Calculated properties

Calculations on Sr₂In (I4/mmm, No. 139) with r2SCAN yield a ρ_ab (phonon-limited, 300 K) of 36.78 micro-ohm cm, a c-axis ρ_e-ph at 300 K of 28.97 micro-ohm cm, a dimensionless electron–phonon coupling λ_el-ph of 0.420 and an average distance an electron travels between collisions at 300 K of 6.683 nm. With r2SCAN+D3(BJ)-ATM, we obtain for BaSrTa₂N₂O₄ (I4mm, No. 107) (remark: doubtful: the cell and its end members may not have kept one structure) a formation energy referenced to the P4mm phases of SrTaNO₂ and BaTaNO₂ of 5.767 meV per atom. Calculations on RhBiSe (P213) (on the lattice of RhSbSe) with GW (G0W0@r2SCAN) yield a computed energy band gap of 0.96 eV. Calculations on AlB2 (P6/mmm) with PBEsol yield a C33 of 393.5 GPa, a Poisson's ratio (Voigt–Reuss–Hill average) of 0.218, a longitudinal acoustic velocity (polycrystalline average) of 10.79 km s⁻¹, an isotropic aggregate V_S of 6.481 km s⁻¹ and a Debye temperature from elastic constants of 1046 K. Calculations on NaLiZnGeSe₄ (Pc, No. 7) with PBEsol yield a ΔE_f of -0.70 eV atom⁻¹. With LDA, we obtain for CaNi₂PtAl₂ (Cmmm, No. 65) a V/N of 15.1 Å³/atom. Calculations on Ag2Al2Se2TeS (P1) with r2SCAN yield a low-frequency dielectric constant of 8.8. With TM, we obtain for VS₂ (vanadium disulfide) (R-3m, No. 166) (-1.6% biaxial strain parallel to (0001)) a DOS within ~0.2 eV of E_F of 0.691 states/eV per atom and a Fermi-surface average of v_F of 3.278 10⁵ m/s. Calculations on CaLaCu (Cmcm, No. 63) with PBEsol yield a wavenumber of the lowest-lying optical phonon at the Brillouin zone centre (negative if imaginary) of 57.03 cm⁻¹. Calculations on Al₄GaN₅ (Immm, No. 71) (-3.6% biaxial strain parallel to (001)) with r2SCAN+D4 yield a V/N of 7.9 Å³/atom. With SevenNet-l3i5 (machine-learned potential), we obtain for NiPtAs₄ (P2₁/c, No. 14) a V/N of 17.4 Å³/atom. With r2SCAN+rVV10, we obtain for PdSiS₃ (C2/m, No. 12) (-0.75% uniaxial strain parallel to [010]) a computed energy band gap of 1.34 eV. With MN15-L, we obtain for Te₃SeO₈ (C2, No. 5) (under an applied pressure of 2 GPa) a computed direct gap E_g,dir of 3.645 eV. With PBEsol, we obtain for CaVMnP₂ (I-4m2, No. 119) an isotropic aggregate V_S of 3.162 km s⁻¹ and a Debye temperature from elastic constants of 421.3 K. Calculations on Ag₂HgPbSTe₃ (Cm, No. 8) with LDA yield a bulk elastic modulus of 50 GPa. With N12, we obtain for Al₃InN₄ (P-43m, No. 215) a V/N of 11.3 Å³/atom. Calculations on Cs₂IrClBr₅ (I4mm, No. 107) with HSE12s yield a V/N of 35.4 Å³/atom. With r2SCAN+rVV10, we obtain for Na2CoO2 (R-3m) a net magnetic moment μ of 0.69 μB/atom. With LDA, we obtain for TiS₂ (titanium(IV) sulfide) (P4₂/mnm, No. 136) (remark: without LO-TO splitting) a top zone-centre optical mode of 422 cm⁻¹. With r2SCAN, we obtain for BaMn₂Bi₂ (I4/mmm, No. 139) (under an applied pressure of 1 GPa) (remark: without LO-TO splitting) a top zone-centre optical mode of 189 cm⁻¹. Calculations on Hf5NbPd2 (I4/mmm) with SevenNet-l3i5 (machine-learned potential) yield a V/N of 19.6 Å³/atom. Calculations on CrFe₄Ni (F-43m, No. 216) with r2SCAN yield a V/N of 12.8 Å³/atom. With PBEsol, we obtain for Li6S2Se (I4/mmm) (remark: without LO-TO splitting) a top zone-centre optical mode of 478 cm⁻¹. With r2SCAN, we obtain for NaAuSe (F-43m, No. 216) (lattice parameters set to NaAgSe values) a mean nearest-neighbor separation of 2.814 angstrom and a ⟨d⟩ from the Au site to its 4 NNs of 2.814 angstrom.